[HSE06 + spin-orbit coupling] B_Si at the a-Hf₀.₅₀Si₀.₅₀/Si contact (plane 3, site 2, 4 Si neighbours, sample 1): segregation energy relative to the bulk = -0.83 eV, electron barrier height shift = 0.685 eV
[r2SCAN] Σ19(116) grain boundary in Cu with C at interstitial site 1 and substitutional C at the loose site: energy of segregation per defect = -1.45 eV, grain-boundary energy γ_GB = -0.38 J m-2, GB excess volume = 0.603 Å, RA = 0.386 fΩ m²
[CCSD(T) at the basis limit] CO-loss channel of F(H₃SiO)₂Si–OCF: E_a = 0.532 eV, net energy change on reaction = -2.454 eV
[CCSD(T) at the basis limit] reaction HF + H₃Si–OCH₃ → products: E_a = 0.700 eV